Computed values

compound, space group, case, functional, electron affinity [eV], observed
ZrSnS4, "P2/m, #10", "2D form, 3 layers", LDA, 6.7, -
BiSbTe3, "C2/m, #12", "2D form, 2 layers", LDA, 4.7, -
Sc2InAlN4, "R-3m, #166", "(11-20) surface plane, 4.7 Å film", PBEsol, 3.5, -
t-lanthanum niobate, -, "(0 0 1) surface plane, 5.9 Å film", PBE, 2.6, -
CdHgTe2, "P3m1, #156", "(11-20) surface plane, 6.9 Å film", r2SCAN, 3.8, -
P, -, sheet, PBEsol, 4.3, -
In3PSb2, "Imm2, #44", "(0 1 0) surface plane, 6.7 Å film", PBE, 4.5, -
Al2GaAs3, "I-4m2, #119", "(1 0 0) surface plane, 8.0 Å film", PBE, 4.1, -
anatase TiO2, I41/amd, "(110) surface, 4.0 Å film", PBE, 4.2, "TiO2 (anatase, I41/amd): electron affinity = 3.9 eV"
Si2CGe, "P3m1, #156", "(11-20) surface plane, 3.5 Å film", PBE, 4.4, -
InGaNAs, "P3m1, #156", "(11-20) surface plane, 5.7 Å film", PBE, 4.7, -
indium monotelluride, "P6_3/mmc, #194", "2D form, 1 layer", PBE+D2, 3.9, -
Mg2CdO3, "Immm, #71", "(0 1 0) surface plane, 9.0 Å film", revPBE, 2.9, -
Sc4InN5, "I4/m, #87", "(0 0 1) surface plane, 4.5 Å film", PBEsol, 2.5, -
SnSb2Te4, "R-3m, #166", "2D form, 2 layers", LDA, 4.7, -
tin monoxide, "Pmn2_1, #31", "2D form, 2 layers", HSE06, 2.9, "SnO (P4/nmm): electron affinity = 3.8 eV (printed film about 4 nm thick, UPS)"